Simulation summary

Hf2TaS2Se4 [P3m1], +1.6% uniaxial strain along [0001] by vdW-DF-C09 => density of states within about 0.2 eV of the Fermi level 0.305 states/eV per atom
Ru₃Nb [No. 139], -2.4% strain applied along the [001] axis by HSE06 => density of states within about 0.2 eV of the Fermi level 0.704 states/eV per atom, mean Fermi velocity 6.360 10⁵ m/s